Computed values

LaNi2Au3Sb4 (space group Pm, monoclinic); r²SCAN+rVV10; atomic volume 21.2 Å³/atom
LiMn2Pd3 (space group P4/nmm, tetragonal); DFT (r2SCAN); E_form -0.50 eV atom⁻¹